Simulation summary

[HISS] IGZO in P2/m, #10, gallium monovacancy adjacent to antisite zinc on the gallium sublattice (V_Ga–Zn_Ga), cation-ordered structure, total magnetic moment 1 μB for q = -1 and 0 μB for q = -2 (remark: one charge is never the lowest (negative U); the spin is unsure; the pair isn't bound at some charges): configuration-coordinate difference ΔQ between the q = -1 and q = -2 equilibrium geometries = 5.66 amu^½ Å, largest single-atom relaxation between charge states -1 and -2 = 0.53 Å
[DD-r²SCAN] alpha-quartz germania in P3121, #152, oxygen monovacancy (V_O), M_tot = 1 μ_B at q = +1, M_tot = 0 μ_B at q = 0, metastable state at q = +1 (remark: one charge is never the lowest (negative U)): configuration-coordinate difference ΔQ between the q = +1 and q = 0 equilibrium geometries = 4.69 amu^½ Å, largest single-atom relaxation between charge states +1 and 0 = 0.35 Å
[HSE06] alpha-germanium, substitutional indium adjacent to substitutional gallium (In_Ge–Ga_Ge), net magnetization 0 μB (q = 0), 1 μB (q = -1) (remark: the pair isn't bound at some charges): configuration-coordinate difference ΔQ between the q = 0 and q = -1 equilibrium geometries = 2.18 amu^½ Å, largest single-atom relaxation between charge states 0 and -1 = 0.12 Å
[DD-r²SCAN] c-silicon, interstitial nickel atom adjacent to substitutional indium (Ni_i–In_Si), M_tot = 1 μ_B at q = 0, M_tot = 0 μ_B at q = -1, metastable state at q = -1: configuration-coordinate difference ΔQ between the q = 0 and q = -1 equilibrium geometries = 1.72 amu^½ Å, largest single-atom relaxation between charge states 0 and -1 = 0.19 Å
[HSE06] monoclinic hafnia, interstitial hydrogen atom adjacent to tantalum replacing hafnium (H_i–Ta_Hf), net magnetization 0 μB (q = 0), 1 μB (q = -1): configuration-coordinate difference ΔQ between the q = 0 and q = -1 equilibrium geometries = 1.79 amu^½ Å, largest single-atom relaxation between charge states 0 and -1 = 0.16 Å
[DD-r²SCAN] alpha-aluminum oxide in R-3c, #167, sodium replacing aluminum (Na_Al), net magnetization 1 μB (q = -1), 0 μB (q = -2): configuration-coordinate difference ΔQ between the q = -1 and q = -2 equilibrium geometries = 1.50 amu^½ Å, largest single-atom relaxation between charge states -1 and -2 = 0.15 Å
[DD-r²SCAN] wurtzite gallium(III) nitride in P63mc, #186, magnesium replacing gallium adjacent to cadmium replacing gallium (Mg_Ga–Cd_Ga), net magnetization 2 μB (q = 0), 1 μB (q = -1): configuration-coordinate difference ΔQ between the q = 0 and q = -1 equilibrium geometries = 1.39 amu^½ Å, largest single-atom relaxation between charge states 0 and -1 = 0.07 Å
[DD-r²SCAN] hexagonal La2O3 in P-3m1, interstitial O, net spin 1 μB at charge +1 and 0 μB at charge 0 (remark: one charge is never the lowest (negative U)): configuration-coordinate difference ΔQ between the q = +1 and q = 0 equilibrium geometries = 3.71 amu^½ Å, largest single-atom relaxation between charge states +1 and 0 = 0.18 Å
[HSE06] periclase (magnesia), cobalt replacing magnesium (Co_Mg), M_tot = 2 μ_B at q = +1, M_tot = 3 μ_B at q = 0, metastable state at q = +1 (remark: a lower electronic state was found): configuration-coordinate difference ΔQ between the q = +1 and q = 0 equilibrium geometries = 1.56 amu^½ Å, largest single-atom relaxation between charge states +1 and 0 = 0.17 Å
[HSE06] HZO in Pc, #7, interstitial nitrogen atom (N_i), M_tot = 1 μ_B at q = +4, M_tot = 0 μ_B at q = +3, metastable state at q = +4 (remark: one charge is never the lowest (negative U)): configuration-coordinate difference ΔQ between the q = +4 and q = +3 equilibrium geometries = 3.22 amu^½ Å, largest single-atom relaxation between charge states +4 and +3 = 0.16 Å
[HISS] tungstenite (tungsten disulphide) in P63/mmc, #194, interstitial hydrogen atom (H_i), net magnetization 1 μB (q = 0), 0 μB (q = -1): configuration-coordinate difference ΔQ between the q = 0 and q = -1 equilibrium geometries = 1.56 amu^½ Å, largest single-atom relaxation between charge states 0 and -1 = 0.21 Å
[HISS] α-quartz SiO2 in P3221, C on O's site next to interstitial Li, net spin 1 μB at charge 0 and 0 μB at charge -1: configuration-coordinate difference ΔQ between the q = 0 and q = -1 equilibrium geometries = 2.02 amu^½ Å, largest single-atom relaxation between charge states 0 and -1 = 0.15 Å